{"formula": "Pd₄Au₃Ag", "sg": "C2/m", "case": "(100) plane strained biaxially by +3%, remaining dimensions unchanged", "xc": "EAM (force field)", "strain energy E_s [meV/atom]": 28.68, "average in-plane stress (tensile positive) [GPa]": 8.869}
{"formula": "Sn4S7Se", "sg": "Cm", "case": "-3% biaxial strain in the (100) plane", "xc": "PBE+D3(BJ)", "strain energy E_s [meV/atom]": 20.12, "average in-plane stress (tensile positive) [GPa]": -4.866}
{"formula": "Ba₂TiSnO₆", "sg": "P4/mmm", "case": "+1.5% uniaxial strain parallel to [110]", "xc": "LAK", "strain energy E_s [meV/atom]": 2.228, "applied uniaxial stress (σ > 0 for tension) [GPa]": 4.004}
{"formula": "Fe₂CoPd₅", "sg": "P4/mmm", "case": "(100) plane strained biaxially by +1.5%, remaining dimensions unchanged", "xc": "EAM (force field)", "strain energy E_s [meV/atom]": 8.053, "average in-plane stress (tensile positive) [GPa]": 6.081}
{"formula": "silicon(IV) oxide", "sg": "P1", "case": "biaxial ε_∥ = -1%, (001) plane", "xc": "PET-MAD-S 1.6 (machine-learned potential)", "strain energy E_s [meV/atom]": 0.952, "average in-plane stress (tensile positive) [GPa]": -0.856}
{"formula": "BiSbSe₃", "case": "atomically thin sheet, uniaxial ε = -1% along the shortest lattice translation", "xc": "GGA-PBEsol", "strain energy E_s [meV/atom]": 0.659, "in-plane uniaxial stress (+ tensile, − compressive) [N/m]": -0.664}
{"formula": "diplatinum silicide", "sg": "P-62m", "case": "biaxial ε_∥ = -2.4%, (0001) plane", "xc": "MACE-MPA-0 (machine-learned potential)", "strain energy E_s [meV/atom]": 9.272, "average in-plane stress (tensile positive) [GPa]": -5.367}
{"formula": "dicopper tin trisulfide", "sg": "Cc", "case": "biaxial ε_∥ = +1.2%, (001) plane", "xc": "SevenNet-0 (machine-learned potential)", "strain energy E_s [meV/atom]": 1.685, "average in-plane stress (tensile positive) [GPa]": 1.087}
{"formula": "germanium(II) sulfide", "case": "atomically thin sheet, +1.2% equibiaxial in-plane strain", "xc": "PET-MAD-S 1.6 (machine-learned potential)", "strain energy E_s [meV/atom]": 1.665, "average in-plane stress (tensile positive) [N/m]": 0.521}
{"formula": "3C-carborundum", "sg": "F-43m", "case": "-1% uniaxial strain parallel to [001]", "xc": "r²SCAN", "strain energy E_s [meV/atom]": 1.134, "applied uniaxial stress (σ > 0 for tension) [GPa]": -3.436}
{"formula": "HfTi₃O₈", "sg": "Cmmm", "case": "biaxial ε_∥ = +1%, (001) plane", "xc": "GFN1-xTB (tight binding)", "strain energy E_s [meV/atom]": 1.481, "average in-plane stress (tensile positive) [GPa]": 2.425}
{"formula": "Pb₂Sn₄S₃Se₃", "sg": "P2/m", "case": "biaxial ε_∥ = +0.8%, (001) plane", "xc": "GGA-PBEsol", "strain energy E_s [meV/atom]": 0.775, "average in-plane stress (tensile positive) [GPa]": 0.628}
{"formula": "Pd₃IrPt₂Ge₃", "sg": "Pm", "case": "(010) plane strained biaxially by +3%, remaining dimensions unchanged", "xc": "PET-OMat-S (machine-learned potential)", "strain energy E_s [meV/atom]": 30.57, "average in-plane stress (tensile positive) [GPa]": 9.632}
{"formula": "Sn₄Ge₇Si", "sg": "P3m1", "case": "(0001) plane strained biaxially by +1.6%, remaining dimensions unchanged", "xc": "GFN1-xTB (tight binding)", "strain energy E_s [meV/atom]": 5.480, "average in-plane stress (tensile positive) [GPa]": 1.947}
{"formula": "α-cobalt metal", "sg": "P6₃/mmc", "case": "biaxial ε_∥ = +1%, (0001) plane", "xc": "MACE-MPA-0 (machine-learned potential)", "strain energy E_s [meV/atom]": 2.666, "average in-plane stress (tensile positive) [GPa]": 3.812}
{"formula": "Si₆GeC₅", "sg": "P31m", "case": "ε = +3% along [11-20], all other strain components zero", "xc": "r²SCAN", "remark": "doubtful", "strain energy E_s [meV/atom]": 13.23}